First-principles data

Lu₂MnIr₄As₃ (space group P4̄m2, tetragonal), constrained to the La₂MnIr₄As₃ lattice / MGGAC / density of states within about 0.2 eV of the Fermi energy 0.439 states/eV per atom / DOS spin polarization near EF -35.20 % / largest single-site spin moment (m_max) 3.632 Bohr magnetons
RuNi₃Cu₄ (space group Cmm2, orthorhombic) / PBEsol+DMFT / maximum long-time d-shell magnetic moment in the paramagnetic phase 0.441 Bohr magnetons / maximum instantaneous local moment of a d shell 1.518 Bohr magnetons / quasiparticle mass enhancement 1.777
NbSn3S5Se3 (space group Cm) / DFT-PBEsol / density of states within about 0.4 eV of the Fermi energy 0.301 states/eV per atom
ordered RhAl₀.₆₂₅Ga₀.₃₇₅ (space group R3, rhombohedral) / DFT-PBEsol / isotropic shear modulus μ (Hill approximation) 82.50 GPa / Young's modulus (Voigt–Reuss–Hill average) 217.0 GPa / ΔE relative to the P1 ordered structure (58% unlike pairs) -0.430 meV/atom / Poisson's ratio (Voigt–Reuss–Hill average) 0.315 / polycrystalline longitudinal elastic wave velocity vl 5.883 km/s / transverse acoustic velocity vT in polycrystalline form 3.056 km/s
CdCr2GeO6 (space group R3) / PBEsol+U / net magnetization 0.60 μ_B/atom
AgCuIn2S4 (space group Fmm2) / DFT-PBEsol / volume per atom 22.2 Å^3/atom
GaAs (space group P6₃/mmc, hexagonal) / MACE-MPA-0 (machine-learned potential) / isotropic shear modulus μ (Hill approximation) 24.06 GPa / Young's modulus (Voigt–Reuss–Hill average) 64.84 GPa / elastic constant C11 94.45 GPa / elastic constant C12 59.80 GPa / elastic constant C13 50.47 GPa / elastic constant C33 129.7 GPa; vs experimental value: GaAs (F-43m): shear modulus = 46.6 GPa, Young's modulus = 117 GPa
Nb₂Pt (space group P4/nmm, tetragonal) / DFT-PBEsol / wavenumber of the lowest-lying optical phonon at the Brillouin zone centre (negative if imaginary) 72.15 1/cm
WMoCo₈Al₂ (space group P3m1, trigonal) / SevenNet-l3i5 (machine-learned potential) / bulk modulus B0 202 GPa
FeRuPt4Ni4 (space group P4mm), -0.75% biaxial strain in the (110) plane / DFT-r2SCAN / density of states within about 0.2 eV of the Fermi energy 0.971 states/eV per atom / DOS spin polarization near EF -41.94 % / largest single-site spin moment (m_max) 3.102 Bohr magnetons
Mn₄Co₃Fe (space group P4/mmm, tetragonal) / MEAM (force field) / isotropic shear modulus μ (Hill approximation) 40.53 GPa / Young's modulus (Voigt–Reuss–Hill average) 112.7 GPa / elastic constant C11 181.8 GPa / elastic constant C12 171.7 GPa / elastic constant C13 157.5 GPa / elastic constant C33 207.4 GPa
Tl₂CdGeO₄ (space group I4̄, tetragonal), constrained to the K₂CdGeO₄ lattice / DFT-PBEsol / ⟨dNN⟩ 2.058 Å / average Tl-site bond length (4 nearest neighbors) 2.730 Å
La₂SbSe (space group Fd3̄m, cubic), ε_biax = +1.2% in the (001) plane / PET-MAD-S 1.6 (machine-learned potential) / volume per atom 32.3 Å^3/atom
C4H20Al4Cl2P2O6 (space group P-1) / r²SCAN+D3(BJ) / E_form -0.84 eV atom⁻¹
W₂Ir₆SiGe₃ (space group I4mm, tetragonal) / DFT-PBEsol / density of states within about 0.4 eV of the Fermi energy 0.509 states/eV per atom
high-temperature hexagonal BaAl₂O₄, ε_biax = +1.2% in the (0001) plane / DFT-PBEsol / me* 0.43 m0
Zr4HfCrN6 (space group C2/m) / DFT-PBEsol / density of states within about 0.4 eV of the Fermi energy 0.341 states/eV per atom / DOS spin polarization near EF -6.21 % / isotropic shear modulus μ (Hill approximation) 92.97 GPa / Young's modulus (Voigt–Reuss–Hill average) 234.7 GPa / largest single-site spin moment (m_max) 1.146 Bohr magnetons / Poisson's ratio (Voigt–Reuss–Hill average) 0.262
BaCaRu₂O₆ (space group P3m1, trigonal) / DFT-r2SCAN / density of states within about 0.2 eV of the Fermi energy 0.675 states/eV per atom
NbAgCu₄ (space group F4̄3m, cubic) / HISS (remark: without LO-TO splitting) / highest optical phonon frequency at Γ 348 1/cm
chalcopyrite AgAlSe₂, uniaxial strain ε = -1% along [001] / DFT-PBEsol / calculated lowest direct bandgap 1.084 eV; vs experimental value: unstrained AgAlSe2 (chalcopyrite, I-42d): band gap = 2.55 eV
CsSrSb (space group P63/mmc) / HSE12 / calculated lowest direct bandgap 1.665 eV / mh* (harmonic average over directions) 0.180 m0
cubic KCdF₃ / PBEsol+D3(BJ) / median energy of optical transitions 12.63 eV
TiNiCu₂ (space group P2₁/m, monoclinic), ε_biax = -1% in the (001) plane / DFT-r2SCAN / cell length a 5.049 Å / lattice constant b 3.731 Å / cell parameter along the c axis 5.601 Å / theoretical density 7.932 g/cm³ / ⟨dNN⟩ 2.449 Å / minimum first-shell coordination distance d_min of Ni 2.409 Å
SrMnSn3 (space group Pm-3m) / DFT (LDA) (remark: not the ground state) / density of states within about 0.4 eV of the Fermi energy 0.937 states/eV per atom / largest single-site spin moment (m_max) 2.285 Bohr magnetons
NaGaHfTe₄ (space group Cm, monoclinic) / LAK (remark: doubtful: it includes the strain energy of another functional's geometry) / E_form -0.65 eV atom⁻¹
Ru₂Ni₂Cu₂AlGa (space group P4mm, tetragonal) / DFT-r2SCAN / E_form -0.14 eV atom⁻¹
TaGeNi12Ga2 (space group I4/mmm), -3% biaxial strain in the (001) plane / DFT-r2SCAN / (001) out-of-plane strain 3.851 %
SrFe₂O₆ (space group P6₃/mcm, hexagonal), constrained to the SrRu₂O₆ lattice / DFT-HSE06 / largest single-site spin moment (m_max) 3.211 Bohr magnetons
CrV₃P₄ (space group Pm, monoclinic), ε_biax = -2% in the (001) plane / PET-MAD-S 1.6 (machine-learned potential) / volume per atom 12.5 Å^3/atom
C8H6Se2 (space group P21/c) / HSE06+D3(BJ) / E_form 0.14 eV atom⁻¹
MgNi₆As₄ (space group P6̄m2, hexagonal) / DFT (LDA) (remark: doubtful: it includes the strain energy of another functional's geometry) / E_form -0.34 eV atom⁻¹
tetragonal AgGaS₂ / TASK / calculated bandgap energy 2.36 eV; vs experimental value: band gap = 2.62 eV (298 K)